Calculated properties

Ba2 O1 Sn1 Sr1 (P4/mmm) was studied in LAK (remark: doubtful: the cell and its end members may not have kept one structure), where its energy of mixing ΔE_mix (reference states: Ba3SnO and Sr3SnO, both in space group Pm-3m) equals 24.91 meV/atom.